Computed values

| compound | symmetry | case | theory | remark | net magnetization [μB/atom] |
|---|---|---|---|---|---|
| Hf₃MnPd₁₂ | No. 123 | +1.5% shear strain between [001] and [110] | DFT (PBEsol) | - | 0.27 |
| C₂Cr₃Ga | No. 194 | +1% uniaxial strain along [11-20], other dimensions held | DFT (PBEsol) | - | 0.25 |
| C₂FeSc | No. 38 | - | HISS | - | 0.43 |
| GeMn₂Ru₄Si | No. 123 | on the lattice of Mn2Co4SiGe | optB88-vdW | - | 0.73 |
| TaMoCo4Al2 | P4/mmm | +0.75% biaxial strain in the (001) plane | DFT (PBEsol) | - | 0.56 |
| Al₂Fe₉Pt | No. 164 | - | LDA (VWN) | - | 1.75 |
| Mn₃Ni₄Pd | No. 139 | - | DFT (PBEsol) | - | 0.65 |
| Co₄GeHfZn₂ | No. 123 | on the lattice of HfRu4Zn2Ge | DFT (r2SCAN) | - | 0.36 |
| Ti2NiAl3 | R-3m | on the lattice of Hf2NiAl3 | PBEsol+SOC | - | 0.20 |
| La2Ni3MnSn4 | P-4m2 | - | DFT (LDA) | not the ground state | 0.32 |
| NdPd₂Sn₂ | No. 139 | -1% uniaxial strain along [100] | DFT (PBEsol) | - | 0.72 |
| Se₂Te₄V₃ | No. 156 | spins ferromagnetic | MGGAC | - | 0.34 |